- LiTlCdCl₄ (Cmc2₁, #36): r²SCAN magnetization M 0.00 μ_B/atom
- LiYbBi (P63mc): r²SCAN+rVV10 formation energy per atom -0.89 eV atom⁻¹
- PbMnO₃ (P6₃/mmc, #194): GGA-PBE V/N 12.2 Å^3/atom
- SrAl2Se4 (I422): r²SCAN+rVV10 calculated bandgap energy 3.59 eV
- TiFeRu₄Ge₂ (I4₁/amd, #141): r²SCAN+rVV10 V/N 13.4 Å^3/atom
- SrGe(BO3)2 (P21/c), start: r²SCAN: GW (G₀W₀@r²SCAN) calculated bandgap energy 7.62 eV
- Ti4TcPtB2 (I4/mcm): r²SCAN density ρ 7.84 g/cm^3, E_coh 6.22 eV atom⁻¹, DOS(EF) 0.652 per eV per atom
- Lu₃Ga₃Al₂O₁₂ garnet: HSE magnetization M 0.00 μ_B/atom
- NaMnFeF7 (Imma): r²SCAN+U V/N 14.4 Å^3/atom
- TaBe₂C₂ (P3̄m1, #164), treated as non-magnetic: GGA-PBE density ρ 8.60 g/cm^3, E_coh 6.59 eV atom⁻¹, DOS(EF) 0.20 per eV per atom
- SrPtGeSb₂ (I4mm, #107): isotropic Eliashberg theory in PBEsol isotropic Eliashberg Tc 1.5 K
- Cs2TlRhF6 (Fm-3m): r²SCAN+rVV10 formation energy per atom -2.45 eV atom⁻¹